Simulation summary

Ag2Ga2Se3S (Fmm2, no. 42), on the lattice of In2Ga2Se3S; HSE06 (remark: doubtful: the cells may differ in a second way, such as a distortion that only some of them made, so their differences needn't come from the stated change); computed band-gap energy: 1.23 eV
AgPd2Zn (Fm-3m, no. 225), started as Fm-3m; r2SCAN; mean atomic volume: 15.1 Å³ per atom